When La<sub>3</sub>Y<sub>3</sub>Zn<sub>3</sub>AlGa<sub>2</sub> (Imm2) is calculated with TM (remark: doubtful: it includes the strain energy of another functional's geometry), the formation energy is -0.42 eV per atom.
We ran DFT (PBEsol) on LiCuInAlTeS<sub>3</sub> (P1) and found that its hole mass (harmonic mean over directions) is 0.474 m_e, its shear modulus (Hill average) is 21.84 GPa, its Young's modulus (Hill average) is 57.68 GPa, its highest zone-centre vibration of the computed cell is 414.5 cm⁻¹, its energy of mixing from LiCuInAlTe4 and LiCuInAlS4 in the I-4 structure is 25.10 meV/atom and its Poisson's ratio (Hill average) is 0.320.
We ran DFT (PBEsol) on YTaN<sub>2</sub>O (Pmc2<sub>1</sub>) and found that its bulk modulus is 173 GPa.
When In2SbGaAlAs5 (Cm) (+1.5% uniaxial strain along [001]) is calculated with GLLB-SC, the calculated band gap is 0.63 eV.
When Hf<sub>4</sub>PtPd (P4/mmm) is calculated with DFT (PBEsol), the lowest optical phonon at the zone centre (negative if imaginary) is 62.24 cm⁻¹, the resistivity from phonons at 300 K (in the basal plane) is 13.87 μΩ cm, the resistivity from phonons at 300 K (along c) is 17.84 μΩ cm, the electron-phonon coupling constant λ is 0.317 and the electrons' mean free path at 300 K is 9.144 nm.
When GaAl<sub>6</sub>N<sub>3</sub>P<sub>4</sub> (R3m) is calculated with PET-MAD-S 1.6 (machine-learned potential), the bulk modulus is 107 GPa.
When CdZn<sub>4</sub>Se<sub>4</sub>Te (Imm2) (at p = 1.5 GPa) is calculated with hybrid DFT (HSE06), the volume is 24.7 Å³ per atom.
We ran hybrid DFT (HSE06) on CuAg<sub>3</sub>Si<sub>2</sub>Se<sub>6</sub> (P1) (at p = 1.5 GPa) and found that its lattice constant a is 6.554 Å, its lattice constant b is 6.968 Å, its lattice constant c is 6.990 Å, its density is 5.441 g/cm³, its mean distance to the nearest neighbour is 2.352 Å and its shortest distance from Se to its first shell of neighbours is 2.213 Å.
We ran DFT (r2SCAN) on Ir<sub>2</sub>AgZn<sub>3</sub> (Cmmm) and found that its density of states within about 0.2 eV of the Fermi level is 0.189 states/eV per atom.
We ran OFR2 on A15 Nb<sub>3</sub>Ge (+3% strain along the [001] axis, no transverse cell relaxation) (remark: doubtful) and found that its energy relative to the unstrained cell is 8.182 meV/atom.
We ran PBEsol+DMFT on fluorite-type CoSi<sub>2</sub> (under uniaxial strain of -2% in the [111] direction) and found that its largest lasting moment of a d shell in the paramagnet is 0.045 μB, its largest instantaneous moment of a d shell is 1.269 μB and its mass enhancement of the quasiparticles is 1.104.
We ran rVV10 on ZnSb<sub>2</sub>Se (R3m) (remark: doubtful: it relaxed to a cell whose proportions differ from the given one's by over 8%) and found that its volume is 30.0 Å³ per atom.